With DFT-PBEsol, we obtain for LiCu3 (Pm-3m) an elastic stiffness constant C44 of 68.77 GPa, a VRH Poisson's ratio of 0.328, a polycrystalline longitudinal sound velocity of 4.816 km/s, a transverse sound velocity vt of the polycrystalline aggregate of 2.438 km/s and a ΘD (elastic) of 359.6 K.
Calculations on Ag2HgSiSe3Te (Cm) with DFT (LDA) yield an average DOS within approximately ±0.2 eV of the Fermi level of 0.067 states/eV per atom.